compound & case & method & remark & result \\
\hline
4H-SiC & point defect Ta$_\text{i}$, 4H polytype, charge +1, atom: Ta with 6 C at 2.12 to 2.47 Å and 6 Si at 2.26 to 2.65 Å, part of the defect & HSE06 ΔSCF on r2SCAN geometries & such values missed their lab check, which had only other elements; the frozen core may make Ta's shifts 10 to 20% too large & Ta 4f BE shift referenced to the tantalum-on-silicon defect with charge +1 -2.89 eV \\
rutile SnO$_{2}$ & Al$_\text{Sn}$-Ta$_\text{Sn}$ pair, charge 0, atom: Ta with 6 O at 1.95 to 2.07 Å, part of the defect & PBEsol ΔSCF on r2SCAN geometries & such values missed their lab check, which had only other elements; the frozen core may make Ta's shifts 10 to 20% too large & Ta 4f BE shift referenced to the tantalum-on-tin defect with charge +1 -0.42 eV \\
metal-insulator-metal stack (amorphous HfO$_{2}$, TaN(001) electrodes, O excess of 4.8 atoms/nm²) & Ta atom (bonded to 5 N at 2.17 to 2.27 Å and 1 Ta at 2.85 Å; 2.1 Å from the defect's centre; 4.5 Å into the electrode from the electrode's outer plane) at an N vacancy (4.4 Å into the electrode from the electrode's outer plane) in a stack & LAK ΔSCF on r2SCAN geometries & atoms' shifts narrowly missed their lab check; one small model of the interface; the stack has a lower, rebuilt form & defect-induced shift in the Ta 4f binding energy of the same atom -0.57 eV \\
metal-insulator-metal stack (amorphous Al$_{2}$O$_{3}$, TaN(001) electrodes, O excess of 4.8 atoms/nm²) & Ta atom (bonded to 1 O at 2.02 Å and 5 N at 2.14 to 2.34 Å; bonded to the added O; 4.3 Å into the electrode from the electrode's outer plane) at interstitial O (3.3 Å into the electrode from the electrode's outer plane) in a stack & LAK ΔSCF on r2SCAN geometries & atoms' shifts narrowly missed their lab check; one small model of the interface; the stack has a lower, rebuilt form; includes a wider rearrangement of the stack & defect-induced shift in the Ta 4f binding energy of the same atom 0.09 eV \\
α-Al$_{2}$O$_{3}$ & point defect Ta$_\text{i}$, charge +3, atom: Ta with 6 O at 1.90 to 2.31 Å, part of the defect & r2SCAN ΔSCF & such values missed their lab check, which had only other elements; the frozen core may make Ta's shifts 10 to 20% too large & Ta 4f BE shift referenced to the tantalum-on-aluminum defect with charge +2 -2.42 eV; initial-state contribution to the Ta 4f core-level shift relative to substitutional Ta on the Al site in charge state +2 -2.46 eV; core-hole screening contribution to the Ta 4f binding-energy shift with respect to substitutional Ta_Al with charge +2 0.04 eV \\